Calculated properties

Compound  Case  Method  Remark  Effective coordination number of Nd  Largest displacement of Nd from its ideal site [Å]  Mean bond length of Ta [Å]  Shortest bond of Ta [Å]  Effective coordination number of Ta  Largest displacement of Ta from its ideal site [Å]
anatase polymorph of TiO₂ with 1 Nd and 1 Ta incorporated substitutionally at Ti sites for every 16 formula units  relaxed to zero stress, lowest-energy configuration sampled, SG P1  r2SCAN+rVV10  not checked against measurements  5.8  0.10  1.979  1.942  5.9  0.03